Formula & Space group & Method & Density of electronic states g(E) within roughly 0.2 eV on either side of the Fermi level [states/eV per atom] & Fermi velocity averaged over the Fermi surface [10⁵ m/s] \\
\hline
Ti$_{2}$MoNi & Fm-3m, #225 & LAK & 0.474 & 3.345 \\